Computed values

- Y4NiZn3 (P4/mmm): r2SCAN meta-GGA calculated band gap 0.00 eV
- Lu₅Y₁₁O₂₄ (P1): HSE06 hybrid DFT calculated band gap 5.58 eV
- Fe₂TeSe (P4mm): HSE06 hybrid DFT calculated band gap 0.98 eV
- C₁₁H₁₆Cl₂CuN₄ (P1̄): HSE06 hybrid DFT calculated band gap 3.20 eV
- Ga₂TeS₂ (I4₁md): HSE06 hybrid DFT calculated band gap 3.02 eV
- Bi₂CuF₁₂ (P1̄): HSE06 hybrid DFT calculated band gap 2.83 eV
- Na₂MnVSe₄ (P2/m): r2SCAN meta-GGA calculated band gap 0.00 eV
- RbK₅O₃ (C2/m): r2SCAN+rVV10 calculated band gap 0.81 eV